BaRh2GeAs in I4mm by HSE06 hybrid DFT => density of states within about 0.2 eV of the Fermi level 0.323 states/eV per atom, shear modulus (Hill average) 45.56 GPa, Young's modulus (Hill average) 114.3 GPa, elastic constant C11 164.7 GPa, elastic constant C12 59.10 GPa, elastic constant C13 49.57 GPa
rhombohedral Ba₂BiO₆Os in R3̄, at 1.5 GPa by r2SCAN meta-GGA (remark: not the ground state) => net moment 0.3 μB/atom
orthorhombic Al₃NP₂ in Imm2 by SevenNet-0+D3(BJ) (machine-learned potential) => volume 16 Å³/atom
orthorhombic GeIrSi in Pmn2₁ by PET-OMat-S (machine-learned potential) => shear modulus (Hill average) 66.53 GPa, Young's modulus (Hill average) 173.8 GPa, highest zone-centre vibration of the computed cell 424.8 cm⁻¹, energy of mixing from IrGe2 and IrSi2 in the Pnnm structure -6.704 meV/atom, Poisson's ratio (Hill average) 0.306, longitudinal speed of sound in a polycrystal 4.941 km/s
cubic CoPt₇ in Fm3̄m by r2SCAN meta-GGA => computed band gap 0.0 eV
HfPd2 in Fddd by DFT (PBEsol) => phonon-limited resistivity at 300 K 16 μΩ cm
tetragonal RuTi₃ in P4/mmm by DFT (PBEsol) => phonon-limited resistivity at 300 K 36 μΩ cm
monoclinic CdCu₂Se₃SnTe in Cm by DFT (PBEsol) (remark: without LO-TO splitting) => top optical phonon 217 cm-1
tetragonal Al₂ZnZr₂ in I4/mmm by PET-MAD-S 1.6 (machine-learned potential) (remark: without LO-TO splitting) => top optical phonon 321 cm-1
tetragonal Al₂CuNiPt₂Ti₂ in P4̄m2 by HSE06 hybrid DFT => lowest optical phonon at the zone centre (negative if imaginary) 30.32 cm⁻¹
trigonal Ag₂Cl₆Hf in P3̄1m by HSE06+BSE => binding energy of the lowest direct exciton 1.361 eV, energy of the lowest bright exciton 2.952 eV, refractive index at 589 nm with excitons 2.020
tetragonal Ge₂NbSc₂Zr in P4̄m2 by MACE-MPA-0 (machine-learned potential) => shear modulus (Hill average) 42.83 GPa, Young's modulus (Hill average) 112.5 GPa, elastic constant C11 142.2 GPa, elastic constant C12 121.4 GPa, elastic constant C13 54.15 GPa, elastic constant C33 163.4 GPa
SnPbAuI7 in P1 by DFT-LDA (remark: doubtful: it includes the strain energy of another functional's geometry) => energy of mixing from Pb2AuI7 and Sn2AuI7 in the P-1 structure 1.404 meV/atom
1T-S₂Sn by MACE-MPA-0+D3(BJ) (machine-learned potential) => volume 22 Å³/atom
Al4NAs2P in I-4 by DFT (PBEsol) (remark: doubtful) => hole mass (harmonic mean over directions) 1.018 m_e
orthorhombic Co₆GeSi₂Zn₃ in Cmmm, +2% biaxial strain in the (001) plane, other dimensions held by SevenNet-0 (machine-learned potential) => energy relative to the unstrained cell 12.43 meV/atom, mean in-plane stress, positive in tension 8.193 GPa
monoclinic Fr₂Ga₂OSb₂ in C2/m by r²SCANh => volume 32 Å³/atom
tetragonal IrRuW₂ in I4/mmm, on the lattice of W2IrCo by r2SCAN meta-GGA => mean distance to the nearest neighbour 2.694 Å, mean distance from the Ru site to its 12 nearest neighbours 2.701 Å
tetragonal Au₃Cu in I4/mmm, +2.4% biaxial strain in the (100) plane by r2SCAN meta-GGA => lattice constant c 8.260 Å, density 16.77 g/cm³, mean distance to the nearest neighbour 2.778 Å, shortest distance from Au to its first shell of neighbours 2.770 Å, longest distance from Au to its first shell of neighbours 2.954 Å, strain normal to the (100) plane -4.359 %
hexagonal PtSnY in P6₃mc by SCAN+rVV10 => volume 22 Å³/atom
orthorhombic AgPd in Fddd by DFT (PBEsol) => density of states within about 0.4 eV of the Fermi level 0.600 states/eV per atom
tetragonal CaLu₂NSb in P4/mmm by DFT-LDA => density of states within about 0.2 eV of the Fermi level 0.766 states/eV per atom
Ti2Co in I4/mcm by HSE06 hybrid DFT => lowest optical phonon at the zone centre (negative if imaginary) 146.4 cm⁻¹
orthorhombic Br₅Ca₂ClCs₂ in Amm2 by r2SCAN meta-GGA => static permittivity 9